Simulation summary

| Crystal | Case | Theory | Remark | Result |
|---|---|---|---|---|
| hydroxyl-covered (0001) face of alpha-Al2O3 bearing 15.3 bridged OH groups per square nanometre | C atom (in C4H10AlO; bonded to H, O and 2 C) of the adsorbed product of the step O-H* + AlMe2(OiPr) → O-AlMe(OiPr)* + CH4, coverage 0.73 per nm² | r²SCAN+rVV10 | the product may have lower forms | shortest bond length C-C 1.52 Å; longest bond length C-C 1.53 Å |
| adsorbate-free Ta (110) facet | C atom (in C8H13Pt; bonded to 3 C) of reacted Pt(MeCp)Me3 (split into C8H13Pt (on Ta) and CH3 (on Ta)), coverage 0.81 per nm² | r²SCAN+rVV10 | other products may be lower | shortest bond length C-C 1.37 Å; longest bond length C-C 1.48 Å; height above the adsorbate-free surface's top heavy atom 3.1 Å |